## IrAg (space group Pm-3m)
DFT-r2SCAN results
density of states within about 0.2 eV of the Fermi level: 1.737 states/eV per atom
mean Fermi velocity: 3.459 10⁵ m/s

## Pd-Au-Ag-In compound Pd2Au3AgIn3 (space group P-62m), at 10 GPa
r2SCAN+rVV10 results
density of states within about 0.2 eV of the Fermi level: 0.279 states/eV per atom

## lanthanum yttrium nickel germanide LaYNi2Ge4 (space group Amm2), +1.5% biaxial strain in the (001) plane, other dimensions held
DFT-PBEsol results
density of states within about 0.2 eV of the Fermi level: 0.454 states/eV per atom
energy relative to the unstrained cell: 5.290 meV/atom
mean in-plane stress, positive in tension: 3.158 GPa

## AlIn2N2P (space group P3m1)
DFT-HSE06 results
density of states within about 0.2 eV of the Fermi level: 0.068 states/eV per atom

## barium iridium oxide Ba2IrO4 (space group I4/mmm), +1.6% biaxial strain in the (100) plane, other dimensions held
OFR2 results
density of states within about 0.2 eV of the Fermi level: 0.562 states/eV per atom

## Ti4CoCu (space group P4/mmm), -1% biaxial strain in the (110) plane
SCAN+rVV10 results
density of states within about 0.2 eV of the Fermi level: 0.574 states/eV per atom
spin polarisation near the Fermi level: -1.78 %
largest spin moment on one atom: 1.122 μB

## Mo4Cu3 (space group Fmmm), on the lattice of Mo4Ag3
vdW-DF2 results
density of states within about 0.2 eV of the Fermi level: 0.814 states/eV per atom

## Mo-Pt-Ni compound MoPt4Ni4 (space group I4/mmm)
AM05 results
density of states within about 0.2 eV of the Fermi level: 1.274 states/eV per atom

## Ba2C2Cl (space group C2/c)
DFT-HSE06 results
density of states within about 0.2 eV of the Fermi level: 0.343 states/eV per atom

## niobium aluminum antimonide Nb6AlSb (space group Pm-3)
DFT-HSE06 results
density of states within about 0.2 eV of the Fermi level: 1.068 states/eV per atom

## Rh-Cu-Al compound Rh4CuAl5 (space group P4/mmm), -2.4% biaxial strain in the (001) plane
SOGGA11 results
remark: doubtful
density of states within about 0.2 eV of the Fermi level: 0.281 states/eV per atom

## calcium gold antimonide CaAuSb (space group P6_3mc)
rVV10 results
density of states within about 0.2 eV of the Fermi level: 0.087 states/eV per atom

## Nb6MoOs (space group Pmmm)
AM05 results
density of states within about 0.2 eV of the Fermi level: 0.658 states/eV per atom

## fluorite-type AuIn2, +1.5% uniaxial strain along [111]
r2SCAN+SOC results
density of states within about 0.2 eV of the Fermi level: 0.329 states/eV per atom
mean Fermi velocity: 11.47 10⁵ m/s
energy relative to the unstrained cell: 0.346 meV/atom
uniaxial stress, positive in tension: 0.736 GPa

## Zn4NiAuGa2 (space group P4/mmm), on the lattice of Zn4NiCuGa2
DFT-PBEsol results
density of states within about 0.2 eV of the Fermi level: 0.343 states/eV per atom

## Au-Pb compound Au2Pb3 (space group P6_3/mmc), +1% biaxial strain in the (0001) plane, other dimensions held
DFT-r2SCAN results
density of states within about 0.2 eV of the Fermi level: 0.487 states/eV per atom
energy relative to the unstrained cell: 2.241 meV/atom
mean in-plane stress, positive in tension: 1.269 GPa

## Pt2CoAl3 (space group P4/mmm)
LDA (VWN) results
density of states within about 0.2 eV of the Fermi level: 0.545 states/eV per atom

## Fe-Pt-Ag compound FePt2Ag (space group P4/mmm)
DFT-PBEsol results
density of states within about 0.2 eV of the Fermi level: 0.663 states/eV per atom
mean Fermi velocity: 5.111 10⁵ m/s
spin polarisation near the Fermi level: -33.03 %
largest spin moment on one atom: 2.909 μB
magnetocrystalline anisotropy (positive for an easy axis): 0.962 meV/atom
magnetocrystalline anisotropy per volume (positive for an easy axis): 10.59 MJ/m³

## TiSe (space group P-6m2)
GFN1-xTB (tight binding) results
density of states within about 0.2 eV of the Fermi level: 3.861 states/eV per atom
mean Fermi velocity: 0.483 10⁵ m/s
shear modulus (Hill average): 30.99 GPa
Young's modulus (Hill average): 80.27 GPa
elastic constant C11: 84.15 GPa
elastic constant C12: 32.42 GPa

## gold silver silicide Au4Ag4Si (space group I4/mmm)
r2SCAN+SOC results
density of states within about 0.2 eV of the Fermi level: 0.275 states/eV per atom

## Au4BSi (space group C2/m), on the lattice of Pt4BSi
DFT-HSE06 results
density of states within about 0.2 eV of the Fermi level: 0.288 states/eV per atom

## magnesium lithium germanide Mg4Li3Ge (space group R-3m), on the lattice of Mg4Ag3Ge
DFT-HSE06 results
density of states within about 0.2 eV of the Fermi level: 0.248 states/eV per atom

## Co-Ni-Cu-Al compound CoNiCu3Al5 (space group Cm)
DFT-r2SCAN results
density of states within about 0.2 eV of the Fermi level: 0.344 states/eV per atom

## Zr-Au compound ZrAu4 (space group I4/m)
WC results
density of states within about 0.2 eV of the Fermi level: 0.387 states/eV per atom

## Pb3Ge7 (space group I-4m2), on the lattice of Sn3Ge7
DFT-r2SCAN results
density of states within about 0.2 eV of the Fermi level: 0.178 states/eV per atom

## In3GaBSb5 (space group R3m), -3% uniaxial strain along [0001]
DFT-PBEsol results
density of states within about 0.2 eV of the Fermi level: 0.102 states/eV per atom
energy relative to the unstrained cell: 7.598 meV/atom
uniaxial stress, positive in tension: -2.616 GPa

## La5SbBi4 (space group I4/m), +2% uniaxial strain along [001]
DFT-r2SCAN results
density of states within about 0.2 eV of the Fermi level: 0.070 states/eV per atom
energy relative to the unstrained cell: 4.966 meV/atom
uniaxial stress, positive in tension: 2.119 GPa

## Sr-Pt-Cu compound Sr2PtCu (space group P6_3/mmc), -3% biaxial strain in the (0001) plane
r2SCAN+SOC results
density of states within about 0.2 eV of the Fermi level: 0.700 states/eV per atom
energy relative to the unstrained cell: 19.96 meV/atom
mean in-plane stress, positive in tension: -3.419 GPa

## Rh-Pd-Ni-Ga compound RhPdNi2Ga2 (space group P4mm)
BEEF-vdW results
density of states within about 0.2 eV of the Fermi level: 0.773 states/eV per atom

## hafnium tungsten nitride Hf4WN4 (space group I4/m), +3.6% biaxial strain in the (100) plane, other dimensions held
DFT-r2SCAN results
density of states within about 0.2 eV of the Fermi level: 0.181 states/eV per atom
mean in-plane stress, positive in tension: 18.84 GPa

## manganese niobium oxide MnNbO3 (space group R-3c), spins alternating (0001) planes
DFT-PBEsol results
density of states within about 0.2 eV of the Fermi level: 0.661 states/eV per atom
largest spin moment on one atom: 4.231 μB
energy relative to the ferromagnetic start: 76.90 meV per Mn atom

## Zr4CrCN4 (space group Imm2)
N12 results
density of states within about 0.2 eV of the Fermi level: 0.343 states/eV per atom
spin polarisation near the Fermi level: -6.04 %
largest spin moment on one atom: 2.070 μB